First-principles data

compound & symmetry & functional & remark & result \\
\hline
Mn2Ga2Si & P-3m1 & SevenNet-0 (machine-learned potential) & - & c44 28.26 GPa; νH 0.373; polycrystalline longitudinal sound velocity 4.392 km/s; shear sound speed (polycrystalline) 1.977 km/s; θD from the mean sound velocity 274.5 K \\
KAgSe & P4/nmm & vdW-DF2 & - & c44 10.61 GPa; νH 0.313; polycrystalline longitudinal sound velocity 3.058 km/s; shear sound speed (polycrystalline) 1.595 km/s; θD from the mean sound velocity 173.2 K \\
Ti2TaCo3 & P4/mmm & SevenNet-l3i5 (machine-learned potential) & - & c44 16.98 GPa; νH 0.449; polycrystalline longitudinal sound velocity 4.515 km/s; shear sound speed (polycrystalline) 1.376 km/s; θD from the mean sound velocity 196.2 K \\
ScAu4 & I4/m & MACE-MPA-0 (machine-learned potential) & - & c44 44.93 GPa; νH 0.389; polycrystalline longitudinal sound velocity 3.370 km/s; shear sound speed (polycrystalline) 1.438 km/s; θD from the mean sound velocity 183.9 K \\
InGa3N2As2 & P3m1 & r2SCAN meta-GGA & - & c44 33.66 GPa; νH 0.308; polycrystalline longitudinal sound velocity 4.956 km/s; shear sound speed (polycrystalline) 2.610 km/s; θD from the mean sound velocity 333.2 K \\
Ag2PbMnCl6 & R-3 & r2SCAN meta-GGA & - & c44 10.30 GPa; max. atomic spin moment ms 4.569 Bohr magnetons; νH 0.370; polycrystalline longitudinal sound velocity 3.161 km/s; shear sound speed (polycrystalline) 1.436 km/s; θD from the mean sound velocity 162.7 K \\
Ta5W4Pt & P4/mmm & EAM (force field) & - & c44 109.9 GPa; νH 0.325; polycrystalline longitudinal sound velocity 4.390 km/s; shear sound speed (polycrystalline) 2.234 km/s; θD from the mean sound velocity 290.5 K \\
Ti3PdNi2 & P4/mmm & EAM (force field) & doubtful: it relaxed to a cell whose proportions differ from the given one's by over 8% & c44 85.57 GPa; νH 0.373; polycrystalline longitudinal sound velocity 5.123 km/s; shear sound speed (polycrystalline) 2.304 km/s; θD from the mean sound velocity 313.6 K \\